DFT results

According to revPBE, Pd (under biaxial strain of -1% in the (110) plane) has an electronic DOS in a window of about ±0.2 eV centered on the Fermi energy of 2.079 states/eV per atom and a mean Fermi speed of 2.978 10⁵ m/s.
Measurements on RuAl (Pm-3m) at ambient pressure find a melting point of 2050 °C. According to r2SCAN, B2 RuAl in Pm-3m (at 6 GPa) has an electronic DOS in a window of about ±0.2 eV centered on the Fermi energy of 0.730 states/eV per atom, a mean Fermi speed of 5.989 10⁵ m/s and a melting temperature T_m of 2944 K.
At the PBE level, TiZrSrBaO6 in Pmmm (at 4 GPa) shows a lattice constant a of 4.086 Å, a b lattice parameter of 5.731 Å, a unit cell dimension c of 5.737 Å, a theoretical density of 5.685 g/cm^3, a ⟨d_NN⟩ of 2.168 Å and a smallest first-neighbour distance of titanium of 1.964 Å.
At the PET-MAD-S 1.6 (machine-learned potential) level, TiN in Fm-3m (on the lattice of HfN) (remark: without LO-TO splitting) shows an ω_max(Γ) of 330 cm⁻¹.
At the HSEsol level, GaInY2O6 in P-6m2 shows a theoretical E_g of 3.81 eV.
According to PBE+U, Cs4Rb2Fe2O5 in C2/m has a total magnetic moment per atom of 0.00 μB per atom.
At the revPBE level, FeRbPBr in Cc (remark: doubtful) shows a V/N of 30.8 Å³/atom.
At the PBE level, Ti2LaNaO6 in Amm2 (+3.6% [010]/[001] shear strain) shows an E(ε) − E(0) of 2.157 meV per atom.
At the PBE level, Pt2Fe in P-3m1 (at the lattice parameters of FeCo2) shows an electronic DOS in a window of about ±0.2 eV centered on the Fermi energy of 0.940 states/eV per atom, a mean Fermi speed of 4.782 10⁵ m/s, a spin polarization ratio near the Fermi energy of 2.80 % and a largest local magnetic moment (spin contribution) of 2.403 μ_B.
According to WC, a sheet of WSSe has a theoretical E_g (direct) of 1.837 eV.
At the r2SCAN level, ZrNb4N5 in R-3m (remark: doubtful: it includes the strain energy of another functional's geometry) shows a formation energy per atom of -1.32 eV per atom.
At the PBE+U level, mullite-type Al2Fe2Bi2O9 shows a formation energy per atom of -2.27 eV per atom.